Simulation summary

compound & symmetry & functional & remark & E$_{f}$ [eV per atom] & lab value \\
\hline
BeCd4STe4 & Imm2 & DFT (PBEsol) & - & -0.37 & - \\
Ti$_{3}$Mn$_{3}$IrRh$_{2}$Sn$_{3}$ & Imm2, No. 44 & TM & doubtful: the cell isn't fully relaxed & -0.55 & - \\
Mg$_{3}$AgZn$_{2}$ & P4/mmm, No. 123 & DFT-LDA & doubtful: it includes the strain energy of another functional's geometry & -0.13 & - \\
HgZn$_{3}$Te$_{4}$ & Cm, No. 8 & DFT (PBEsol) & - & -0.32 & - \\
Nb$_{5}$RuCN$_{5}$ & P3m1, No. 156 & PET-OMat-S (machine-learned potential) & - & -0.65 & - \\
Mg$_{4}$Al & Immm, No. 71 & SevenNet-l3i5 (machine-learned potential) & - & 0.01 & - \\
Ti$_{3}$Zn$_{2}$CuGa$_{6}$ & C2/m, No. 12 & HSE06 hybrid DFT & - & -0.42 & - \\
V6PtZn & Pm-3 & HSE06 hybrid DFT & doubtful: it includes the strain energy of another functional's geometry & -0.26 & - \\
YInBr$_{6}$ & C2, No. 5 & rVV10 & - & -1.63 & - \\
Sn$_{2}$Ge$_{3}$C & P3m1, No. 156 & MACE-MPA-0 (machine-learned potential) & - & 0.38 & - \\
Ga$_{4}$As$_{2}$PSb & I$\bar{4}$, No. 82 & PET-OMat-S (machine-learned potential) & - & -0.28 & - \\
HfTi$_{2}$GeO$_{8}$ & P2/m, No. 10 & DFT (PBEsol) & - & -2.90 & - \\
YZrZnCd & I4/mmm, No. 139 & r2SCAN+SOC & - & -0.25 & - \\
Pd5InSe & P4/mmm & r2SCAN meta-GGA & - & -0.42 & - \\
V6CN5 & P-3m1 & PET-OMat-S (machine-learned potential) & - & -0.95 & - \\
tetragonal LuP₂O₄Cl & No. 123 & HSE06 hybrid DFT & - & -1.58 & - \\
HfNbSnS$_{6}$ & R3, No. 146 & rVV10 & - & -1.07 & - \\
Mg2CaI6 & C2/m & DFT-LDA & - & -1.60 & - \\
AlAsO4 & Cmcm & SevenNet-l3i5 (machine-learned potential) & - & -1.91 & AlAsO4 (P3121): formation enthalpy -1431.1 kJ/mol (298.15 K) \\
Pb$_{3}$SnTe$_{4}$ & C2/m, No. 12 & LAK & - & -0.41 & - \\
AlIn$_{2}$BNP$_{3}$ & Cm, No. 8 & r2SCAN meta-GGA & - & -0.24 & - \\
Ru$_{2}$Rh$_{4}$In$_{5}$Ga & I4mm, No. 107 & PET-OMat-S (machine-learned potential) & - & -0.28 & - \\
Hf$_{2}$ZrCN & R3m, No. 160 & r2SCAN meta-GGA & - & -1.28 & - \\
AuPdAgIn & Pmmm, No. 47 & r2SCAN meta-GGA & - & -0.30 & - \\
Zr$_{4}$Ti$_{4}$SiGe$_{3}$ & I4mm, No. 107 & PET-MAD-S 1.6 (machine-learned potential) & - & -0.81 & - \\
RbSr$_{3}$ZnPAs$_{2}$ & Pmm2, No. 25 & DFT (PBEsol) & - & -0.62 & - \\
Ba$_{2}$SrZrAl$_{2}$O$_{9}$ & P$\bar{3}$m1, No. 164 & DFT (PBEsol) & - & -2.88 & - \\
Sr$_{2}$Al$_{3}$Sn & R$\bar{3}$m, No. 166 & DFT (PBEsol) & - & -0.37 & - \\
BaCdH$_{2}$O$_{2}$At$_{2}$ & Cm, No. 8 & DFT (PBEsol) & - & -1.38 & - \\
Ge6Se5Te & C2/m & PET-OMAD-S (machine-learned potential) & - & -0.21 & - \\
Sc$_{2}$YAl$_{2}$N$_{5}$ & R3m, No. 160 & DFT (PBEsol) & - & -1.59 & - \\
Mg2Zn3S5 & I4/mmm & r2SCAN+D3(BJ)-ATM & - & -1.14 & - \\